Computed values

With r2SCAN, we obtain for a N-for-O substitution adjacent to a Si-on-Hf antisite defect in zircon-type HfSiO$_{4}$ a binding energy (positive if they attract) (N_O(+3) + Si_Hf(0) → N_O–Si_Hf(+3)) of 3.81 eV, a binding energy (positive if they attract) (N_O(+1) + Si_Hf(0) → N_O–Si_Hf(+1)) of 1.59 eV, a binding energy (positive if they attract) (N_O(0) + Si_Hf(0) → N_O–Si_Hf(0)) of 0.79 eV, a binding energy (positive if they attract) (N_O(-1) + Si_Hf(0) → N_O–Si_Hf(-1)) of 0.85 eV, a binding energy (positive if they attract) (N_O(-1) + Si_Hf(-1) → N_O–Si_Hf(-2)) of 0.55 eV and a binding energy (positive if they attract) (N_O(-1) + Si_Hf(-2) → N_O–Si_Hf(-3)) of -0.20 eV. Calculations on Ca on Hf's site next to La on Hf's site in monoclinic HfO2 in P21/c with PBE0 (remark: the host may rearrange around Ca_Hf–La_Hf(-1); the host may rearrange around Ca_Hf(0)) yield a binding energy (positive if they attract) (Ca_Hf(0) + La_Hf(-1) → Ca_Hf–La_Hf(-1)) of 0.85 eV. With HSE06, we obtain for a Hf-for-Zr substitution adjacent to a native O interstitial in baddeleyite (ZrO$_{2}$) a binding energy (positive if they attract) (Fermi level at the host's own trapped hole's level) of 0.00 eV, a binding energy (positive if they attract) (Fermi level at mid-gap) of 0.00 eV, a binding energy (positive if they attract) (Fermi level at the conduction band's bottom) of 0.00 eV and a binding energy (positive if they attract) (between neutral defects) of -0.04 eV. With PBE0, we obtain for an Al-for-Zr substitution adjacent to a Si-for-Hf substitution in ordered Hf$_{0.5}$Zr$_{0.5}$O$_{2}$ in Pc, monoclinic (an ordered alloy) (remark: some electrons of Al_Zr–Si_Hf(-2) may be the host's own) a binding energy (positive if they attract) (Al_Zr(-1) + Si_Hf(-1) → Al_Zr–Si_Hf(-2)) of 0.24 eV. With r2SCAN, we obtain for a Zr-for-Sc substitution adjacent to a Sc-site vacancy in cubic Sc$_{2}$O$_{3}$ (remark: the host may rearrange around Zr_Sc–v_Sc(+2); the host may rearrange around v_Sc(+1)) a binding energy (positive if they attract) (Zr_Sc(+1) + v_Sc(+1) → Zr_Sc–v_Sc(+2)) of 0.14 eV. With HSE06, we obtain for a F-site vacancy adjacent to a F-site vacancy in alpha-CaF$_{2}$ a binding energy (positive if they attract) (v_F(+1) + v_F(+1) → v_F–v_F(+2)) of -0.88 eV, a binding energy (positive if they attract) (v_F(0) + v_F(+1) → v_F–v_F(+1)) of 0.25 eV, a binding energy (positive if they attract) (v_F(0) + v_F(0) → v_F–v_F(0)) of 0.42 eV and a binding energy (positive if they attract) (v_F(-1) + v_F(0) → v_F–v_F(-1)) of 0.44 eV. Calculations on a B-for-Ga substitution adjacent to a Se-for-As substitution in zincblende GaAs with r2SCAN yield a binding energy (positive if they attract) (B_Ga(0) + Se_As(+1) → B_Ga–Se_As(+1)) of -0.22 eV. Calculations on a C-for-P substitution adjacent to a Cd-for-In substitution in cubic InP in F$\bar{4}$3m, cubic with HSE06 (remark: C_P–Cd_In can rearrange into a lower defect) yield a binding energy (positive if they attract) (C_P(-1) + Cd_In(-1) + h⁺ → C_P–Cd_In(-1)) of 0.02 eV and a binding energy (positive if they attract) (C_P(-1) + Cd_In(-1) → C_P–Cd_In(-2)) of -0.50 eV. With HSE06, we obtain for B at a substitutional site adjacent to Sn at a substitutional site in Ge-I a binding energy (positive if they attract) (B_Ge(-1) + Sn_Ge(0) → B_Ge–Sn_Ge(-1)) of 0.14 eV. With HSE06, we obtain for La on Al's site next to interstitial Cu in α-Al2O3 in R-3c (remark: the host may rearrange around La_Al–Cu_i(-1); the host may rearrange around Cu_i(-1)) a binding energy (positive if they attract) (Fermi level at the conduction band's bottom) of 0.75 eV. Calculations on a C-for-Si substitution adjacent to a S-for-O substitution in alpha-quartz SiO$_{2}$ in P3$_{2}$21, trigonal with HSE06 (remark: C_Si–S_O(-2) can rearrange into a lower defect; some electrons of C_Si–S_O(-2) may be the host's own; C_Si–S_O can rearrange into a lower defect; the host may rearrange around C_Si–S_O(-2); some electrons of C_Si(-2) may be the host's own; the host may rearrange around C_Si(-2)) yield a binding energy (positive if they attract) (C_Si(-2) + S_O(0) → C_Si–S_O(-2)) of 1.63 eV. With HSE06, we obtain for a P-for-Si substitution adjacent to a H interstitial in ZrSiO$_{4}$ in I4$_{1}$/amd, tetragonal a binding energy (positive if they attract) (P_Si(+1) + H_i(+1) → P_Si–H_i(+2)) of -0.34 eV, a binding energy (positive if they attract) (P_Si(+1) + H_i(-1) → P_Si–H_i(0)) of 0.56 eV and a binding energy (positive if they attract) (P_Si(-1) + H_i(-1) → P_Si–H_i(-2)) of 0.13 eV.